First-principles data

Task: estimate the HSE result for a pair made of oxygen on the nitrogen site and aluminum substituting for silicon in sinoite (disilicon dinitride oxide) (charge +1, spin 1/2, about C1 symmetry, nucleus: O with 2 Si at 1.73 Å and 1 Al at 1.85 Å, part of the defect, 2.89 Å from the atom with the most spin).
Answer: isotropic part of the ¹⁷O hyperfine tensor 1.22 MHz, uniaxial hyperfine constant b of the oxygen-17 nucleus (A∥ = a + 2b) -0.21 MHz, nuclear quadrupole coupling constant of ¹⁷O 5.23 MHz, quadrupolar asymmetry parameter ηQ 0.65, Voronoi spin population of the atom -0.002 electrons and l = 1 component of the spin population in the atom's PAW sphere -0.001 electrons